DFT results

Compound  Space group  System  Functional  Remark  Result
Ni6CoMn  Pmm2, #25  -  DFT-r2SCAN  -  density of states within about 0.2 eV of the Fermi level 0.884 states/eV per atom; spin polarisation near the Fermi level -69.33 %; largest spin moment on one atom 3.538 μB
AuCuSn2  Imm2  -  DFT-r2SCAN  -  density of states within about 0.2 eV of the Fermi level 0.315 states/eV per atom
YCa  Pm-3m, #221  -  vdW-DF-cx  -  density of states within about 0.2 eV of the Fermi level 1.589 states/eV per atom; mean Fermi velocity 2.417 10⁵ m/s
Ru2NbTi  P4/mmm, #123  -1.5% uniaxial strain along [110]  DFT-r2SCAN  -  density of states within about 0.2 eV of the Fermi level 0.714 states/eV per atom; mean Fermi velocity 3.738 10⁵ m/s; energy relative to the unstrained cell 2.726 meV/atom; uniaxial stress, positive in tension -3.572 GPa
beta-Nb2N  P-31m, #162  -2.4% biaxial strain in the (0001) plane  DFT-PBE  doubtful: the k-mesh, or the interpolation on it, may be too coarse  density of states within about 0.2 eV of the Fermi level 0.365 states/eV per atom
ordered W0.5Mo0.5  Amm2, #38  +1.5% uniaxial strain along [010]  DFT-r2SCAN  -  density of states within about 0.2 eV of the Fermi level 0.465 states/eV per atom
merenskyite (PdTe2)  -  -  vdW-DF2  -  density of states within about 0.2 eV of the Fermi level 0.594 states/eV per atom; mean Fermi velocity 5.385 10⁵ m/s
AlCo  P2_13, #198  -  DFT (LDA)  -  density of states within about 0.2 eV of the Fermi level 0.744 states/eV per atom
ordered NiS0.5Te0.5  R3m, #160  -3.6% biaxial strain in the (0001) plane  PBE+D3(BJ)  -  density of states within about 0.2 eV of the Fermi level 0.551 states/eV per atom; mean Fermi velocity 5.587 10⁵ m/s; energy relative to the unstrained cell 21.25 meV/atom; mean in-plane stress, positive in tension -5.298 GPa
NiCo3Fe4  Pmm2, #25  +1% biaxial strain in the (010) plane  DFT-PBEsol  -  density of states within about 0.2 eV of the Fermi level 1.074 states/eV per atom; spin polarisation near the Fermi level -54.37 %; largest spin moment on one atom 2.540 μB; mean in-plane stress, positive in tension 4.108 GPa
ZnTa2Ge  Pmmm, #47  -  SCAN  -  density of states within about 0.2 eV of the Fermi level 0.457 states/eV per atom; mean Fermi velocity 5.410 10⁵ m/s
Co2Mn3O5  R-3m, #166  -0.75% biaxial strain in the (11-20) plane  DFT-PBE  -  density of states within about 0.2 eV of the Fermi level 0.901 states/eV per atom; spin polarisation near the Fermi level -21.46 %; largest spin moment on one atom 4.191 μB; energy relative to the unstrained cell -0.159 meV/atom; mean in-plane stress, positive in tension -0.179 GPa
ZnCu2Ni  P4/mmm, #123  at 8 GPa  DFT-PBEsol  -  density of states within about 0.2 eV of the Fermi level 0.274 states/eV per atom; mean Fermi velocity 6.456 10⁵ m/s
C15 Cr2Nb  -  +1% biaxial strain in the (111) plane  DFT-r2SCAN  -  density of states within about 0.2 eV of the Fermi level 0.923 states/eV per atom
Ni2PtPdCo2  P3m1, #156  +1.6% uniaxial strain along [0001]  DFT-PBEsol  -  density of states within about 0.2 eV of the Fermi level 1.182 states/eV per atom; spin polarisation near the Fermi level -70.69 %; largest spin moment on one atom 1.871 μB; energy relative to the unstrained cell 3.067 meV/atom; uniaxial stress, positive in tension 5.131 GPa
TiZr2HfN4  Pmm2, #25  +2% biaxial strain in the (001) plane  DFT-PBEsol  -  density of states within about 0.2 eV of the Fermi level 0.306 states/eV per atom; energy relative to the unstrained cell 15.37 meV/atom; mean in-plane stress, positive in tension 10.83 GPa